Task: estimate the PET-MAD-S 1.6+D3(BJ) (machine-learned potential) result for monoclinic Sr6S5 (strontium sulfide) (#12).
Answer: formation energy from the elements -2.31 eV atom⁻¹

Q: What does MACE-MPA-0 (machine-learned potential) give for monoclinic intermetallic HfAg (#11)?
A: The formation energy from the elements is 0.03 eV atom⁻¹.